DFT results

Task: estimate the PBEsol, quasi-harmonic to first order result for Tm2AlGe2 (P4/mbm).
Answer: a-axis thermal expansion coefficient at 300 K (PBEsol) 20.2 ppm/°C, CTE along b at 300 K (PBEsol) 20.2 ppm/°C and CTE ∥ c at 300 K (PBEsol) 3.4 ppm/°C